First-principles data

formula; symmetry; case; theory; remark; calculated bandgap energy [eV]
(110) HfPdAgAl surface; F-43m, cubic; 6.8 Å thick; optB86b-vdW; -; 0.0
CoCuCr₂O₈; C2/m, monoclinic; -; r2SCAN; -; 0.3
Co3Cu3Sn2; Pmmm; -; HISS; -; 0.0
Mn₃NiSe₆; R-3, rhombohedral; -; HSE06; doubtful; 0.0
CaMgSb2; -; (100) film, about 9 Å thick ({100} on the underlying tetragonal axes), with Cd for the outermost Mg; HISS; -; 0.5
(100) Zr₂Rh₂In surface; P4/mbm, tetragonal; 11.2 Å thick; optB88-vdW; -; 0.0
Sc3GeTe2; Fddd; -; HSE06; -; 0.0
W4Mo; I4/m; (100) surface, 10.6 Å film; r2SCAN+rVV10; -; 0.0
(101) BaRh₂B₂ surface; I4/mmm, tetragonal; 7.3 Å thick; HISS+SOC; -; 0.0
NaLuSeS; P2/m, monoclinic; -; HSE06; -; 3.0
Sr₂SiGeF₂; Cm, monoclinic; -; GW (G0W0 from r2SCAN); -; 1.4
BiSe2; C2/m; -; HSEsol+SOC; -; 0.7